DFT results

| crystal | symmetry | system | functional | remark | electron band mass [m0] |
|---|---|---|---|---|---|
| Ca3AsPO8 | R3m | - | DFT-LDA | - | 0.51 |
| 2H-WTe2 | - | ultrathin sheet, 2L | MS2 | doubtful | 0.31 |